DFT results

A V_Ba (q = 0) center (next to 3 O and 3 S) in Ba3OS2 in P-3m1 (supercell size: 24 atoms) was studied in r2SCAN, where its net spin magnetization integrated over the cell equals 1.999 μB and its maximum local spin moment equals 0.184 μB.
Within HSE06, Mn2Al3Ga3 in C222 (remark: doubtful) is found to have a transverse sound velocity vt of the polycrystalline aggregate of 2.683 km s⁻¹ and a Debye characteristic temperature from elastic data of 351.6 K.
Within AM05, P substituting for N (next to 4 Ga) in In3Ga2N5 in I-4m2 (1 in 25) is found to have a computed E_LUMO − E_HOMO of 0.184 eV.
A Sn_Si center in Pd4Si in Fdd2 (1/6 substitution) was studied in HSE06 (remark: doubtful: the cell isn't fully relaxed), where its ΔE_sub equals 0.71 eV.
CdMg2HgS3Se in Amm2 was studied in PET-OMat-S+D3(BJ) (machine-learned potential), where its bulk modulus equals 56 GPa.
Within HSEsol, CrAg7 in Fm-3m is found to have a DOS within ~0.4 eV of EF of 0.258 states/eV per atom, a spin polarisation of the electronic states near the Fermi level of -9.07 % and a maximum local spin moment of 4.272 μB.
an YCo2In(0 0 1) slab in Pmma (t_film = 7.1 Å) was studied in r2SCAN, where its computed bandgap equals 0.00 eV.
a Ti5WMn4(1 1 0) slab in P4/mmm (t_film = 8.4 Å) was studied in r2SCAN (remark: doubtful), where its workfunction equals 4.43 eV.
Se substituting for O (next to 4 La) in La6NbO12 in R-3 (8.33% Se) was studied in r2SCAN (remark: doubtful: the result may have an error that comes from the set-up or the analysis), where its ⟨d⟩ from the doped site to its 4 NNs equals 2.927 angstrom.
Within MS1, a LaRh2SbAs(1 0 0) slab in P4/nmm (t_film = 8.8 Å) is found to have a computed bandgap of 0.00 eV.
Within PBEsol, a neutral In interstitial in Y3Pt2AgIn3 in P31m (27-atom cell, from the pure elements) is found to have a formation energy E_f of 2.69 eV.
a SrPd2Si2(1 0 0) slab in I4/mmm (t_film = 10.7 Å) was studied in AM05, where its DOS within ~0.2 eV of EF equals 0.552 states/eV per atom.
A Nb_Ta center (site 1 of 2) in Ta2MoSi2C5 in P3m1 (with 12.5% niobium) was studied in optB88-vdW, where its DOS within ~0.4 eV of EF equals 0.435 states/eV per atom.
An Al_Sn center (site 2 of 2) in SnF3 in Fm-3m (1/8 substitution) was studied in r2SCAN (remark: doubtful), where its net spin magnetization integrated over the cell equals 0.112 μB and its maximum local spin moment equals 0.046 μB.
A Mg_Zn (q = 0) center (next to 2 Se and 2 Te) in MgZn3Se3Te in Amm2 (supercell size: 32 atoms) was studied in HSE06, where its computed largest spacing between adjacent energy levels near the Fermi level equals 2.197 eV and its computed E_LUMO − E_HOMO equals 2.197 eV.
Within HSE06, ScCuIn in P6_3/mmc is found to have a DOS within ~0.4 eV of EF of 0.523 states/eV per atom.
Within HSE06, a Ti_Fe center in Ac2FeN3 in Immm (1/6 substitution) (remark: doubtful: the moment doesn't fit the electron count, so bands are partly filled on this k-mesh) is found to have a computed E_LUMO − E_HOMO of 0.000 eV, a net spin magnetization integrated over the cell of 3 μB and a maximum local spin moment of 2.943 μB.
Pd2NiTe6 in P-31m was studied in PET-OMat-S (machine-learned potential), where its heat of formation equals -0.31 eV atom⁻¹.
VW in Cmmm was studied in r2SCAN+D3(BJ)-ATM, where its DOS within ~0.2 eV of EF equals 0.889 states/eV per atom and its ⟨vF⟩ equals 5.039 10⁵ m/s.
Within PBEsol, a Sr2BeP2(1 0 0) slab in Cmc2_1 (t_film = 5.9 Å) is found to have a valence band maximum below the vacuum level of 3.84 eV.
Within r2SCAN, an Y_Sr center in BaSrMnO4 in I4mm (1/4 substitution) is found to have a net spin magnetization integrated over the cell of 1 μB and a maximum local spin moment of 3.001 μB.
Within HSE06, the (11-20) surface of HfTiN in P3m1 (9.3 Å film) is found to have a workfunction of 3.10 eV.
a MoIr3Al2(1 1 0) slab in P4/mmm (t_film = 10.2 Å) was studied in r2SCAN+SOC, where its E_surf equals 2.66 J m-2.
A free-standing 2D crystal of HfSeTe in P-3m1 (1 layer thick) was studied in r2SCAN+D3(BJ), where its nearest-neighbor distance averaged over all atoms equals 2.738 angstrom, its z_max − z_min of the atomic positions equals 3.280 angstrom and its cell length a equals 3.867 angstrom.
an YScIrZn(1 1 0) slab in F-43m (t_film = 9.5 Å) was studied in HSE06, where its computed bandgap equals 0.00 eV.
A (100)-oriented film of ZrVSb (thickness: approx. 8 Å, indexing: ordered cell, substitution: As for outermost Sb) was studied in PBEsol+DMFT, where its long-time d-shell moment in the paramagnet (maximum over sites) equals 0.921 μB, its maximum instantaneous local moment of a d shell equals 2.231 μB and its QP mass enhancement equals 1.460.
The (001) surface of NaIn2I3 in Immm (21.5 Å film) was studied in r2SCAN, where its E_surf equals 0.12 J m-2.
Within vdW-DF3-opt2, an As_Sb center in ZrPd2Sb in P6_3/mmc (1/8 substitution) is found to have a DOS within ~0.4 eV of EF of 0.570 states/eV per atom.
Within r2SCAN+rVV10, a neutral Cr vacancy in Mo4Cr3 in P6/mmm (28-atom cell) is found to have a DOS within ~0.4 eV of EF of 0.930 states/eV per atom.
Within LDA, Ag3Hg2In3Se8 in P-4 (remark: doubtful: it includes the strain energy of another functional's geometry) is found to have a heat of formation of -0.29 eV atom⁻¹.
Within SevenNet-l3i5+D3(BJ) (machine-learned potential), a C_Se center in β-gallium selenide (1/16 substitution) is found to have a ΔE_sub of 4.18 eV.
a Mo4GaGeC2(11-20) slab in P-6m2 (t_film = 4.6 Å) was studied in HSE06 (remark: doubtful: it includes the strain energy of another functional's geometry), where its E_surf equals 2.22 J m-2.